{"formula": "Ge6SiC", "sg": "R3m, rhombohedral", "case": "uniaxially strained by -0.5% along [0001]", "xc": "r2SCAN", "remark": "without LO-TO splitting", "highest Γ-point phonon frequency [1/cm]": 746}
{"formula": "Ga3SeS", "sg": "P2/m, monoclinic", "xc": "HSE06", "remark": "without LO-TO splitting", "highest Γ-point phonon frequency [1/cm]": 240}
{"formula": "CoSiN2", "sg": "P6_3/mmc, hexagonal", "xc": "vdW-DF2", "remark": "without LO-TO splitting", "highest Γ-point phonon frequency [1/cm]": 823}
{"formula": "Sn4BN3", "sg": "Pm-3m, cubic", "xc": "r2SCAN", "remark": "without LO-TO splitting", "highest Γ-point phonon frequency [1/cm]": 525}